Calculated properties

r²SCAN+rVV10 gives monoclinic PtY$_4$AsTe$_2$ (space group P2/m) a 4d-projected electron count per Y site in the occupied bands of 2.0, a 5d-projected electron count per Pt site in the occupied bands of 9.0, an occupied Pt 5d band center relative to the Fermi level of -3.65 eV, a 4s-projected electron count per As site in the occupied bands of 1.5, an occupied As 4s band center relative to the Fermi level of -11.08 eV and a 4p-projected electron count per As site in the occupied bands of 4.0.
r²SCAN+rVV10 gives rhombohedral SnPbTe$_2$ (space group R3m) a 5s-projected electron count per Te site in the occupied bands of 1.8, a Te 5s-band center vs. VBM (occupied states) of -11.35 eV, a 5p-projected electron count per Te site in the occupied bands of 4.3 and a Te 5p-band center vs. VBM (occupied states) of -2.76 eV.
r2SCAN meta-GGA predicts that hexagonal Mn$_3$Zr$_2$Ge (space group P6$_3$/mmc) has a 4d-projected electron count per Zr site in the occupied bands of 3.2, an occupied Zr 4d band center relative to the Fermi level of -1.79 eV, a 3d-projected electron count per Mn site in the occupied bands of 5.7, an occupied Mn 3d band center relative to the Fermi level of -2.57 eV, a 4s-projected electron count per Ge site in the occupied bands of 1.4 and an occupied Ge 4s band center relative to the Fermi level of -9.45 eV.
r2SCAN meta-GGA gives tetragonal AlPtMg$_2$Ba (space group P4/mmm) a 5p-projected electron count per Ba site in the occupied bands of 6.0, an occupied Ba 5p band center relative to the Fermi level of -14.30 eV, a 5d-projected electron count per Pt site in the occupied bands of 9.3, an occupied Pt 5d band center relative to the Fermi level of -4.11 eV, a 3p-projected electron count per Al site in the occupied bands of 2.9 and an occupied Al 3p band center relative to the Fermi level of -2.50 eV.
r2SCAN meta-GGA predicts that orthorhombic CoNi$_2$Te$_4$ (space group Imma) has a 3d-projected electron count per Ni site in the occupied bands of 8.9, an occupied Ni 3d band center relative to the Fermi level of -2.21 eV, a 3d-projected electron count per Co site in the occupied bands of 8.0, an occupied Co 3d band center relative to the Fermi level of -1.90 eV, a 5s-projected electron count per Te site in the occupied bands of 1.8 and an occupied Te 5s band center relative to the Fermi level of -11.98 eV.
r2SCAN meta-GGA gives Ir2GeSi (space group Pmn21) a 5d-projected electron count per Ir site in the occupied bands of 8.1, an occupied Ir 5d band center relative to the Fermi level of -3.14 eV, a 4s-projected electron count per Ge site in the occupied bands of 1.4, an occupied Ge 4s band center relative to the Fermi level of -9.45 eV, a 4p-projected electron count per Ge site in the occupied bands of 2.7 and an occupied Ge 4p band center relative to the Fermi level of -4.37 eV.
r²SCAN+rVV10 gives triclinic N$_2$H$_8$SnP$_4$O$_{13}$ (space group P$\bar{1}$) a 5p-projected electron count per Sn site in the occupied bands of 0.9, a Sn 5p-band center vs. VBM (occupied states) of -5.62 eV, a 3p-projected electron count per P site in the occupied bands of 1.1, a P 3p-band center vs. VBM (occupied states) of -5.30 eV, a 2p-projected electron count per O site in the occupied bands of 5.0 and an O 2p-band center vs. VBM (occupied states) of -2.66 eV.
r2SCAN meta-GGA gives Pb2NdAl3O8 (space group Pn-3m) a 6s-projected electron count per Pb site in the occupied bands of 1.8, a Pb 6s-band center vs. VBM (occupied states) of -5.41 eV, a 6p-projected electron count per Pb site in the occupied bands of 1.0, a Pb 6p-band center vs. VBM (occupied states) of -2.22 eV, a 5d-projected electron count per Nd site in the occupied bands of 1.2 and a Nd 5d-band center vs. VBM (occupied states) of -2.30 eV.